DFT results

Co4NiPt5 in P4/mmm; r2SCAN meta-GGA; site moments (Ni): 0.94 μB
NaNdSiS4 in P2_1/m; r2SCAN shifted to the HSE06 gap (remark: 4f levels left out); onset of direct absorption at 1 per μm: 3.59 eV; theoretical onset above band gap: 0.30 eV; onset of direct absorption at 10 per μm: 4.27 eV; direct absorption at 589 nm: 0.00 per μm; efficiency of an ideal solar cell 0.5 μm thick by direct absorption: 0.7 %